{"compound": "VTiAgO5", "space_group": "C2/c, #15", "method": "r²SCAN", "m*_DOS (electrons) [mₑ]": 1.2, "electron effective density of states (Nc) at 300 K [cm⁻³]": 3.1e+19, "energy of the next conduction band above the lowest one [eV]": 0.35, "m_h* [mₑ]": 5.6, "m_dh* [mₑ]": 13, "N_V (300 K) [cm⁻³]": 1.1e+21}
{"compound": "Sr4BiO7", "space_group": "P21", "method": "r²SCAN", "m*_DOS (electrons) [mₑ]": 6.1, "electron effective density of states (Nc) at 300 K [cm⁻³]": 3.8e+20, "energy separation to the next conduction band of the same spin [eV]": 0.00, "exchange splitting between the conduction band minima of the two spin channels [eV]": 1.65, "m_h* [mₑ]": 4.9, "m_dh* [mₑ]": 4.9}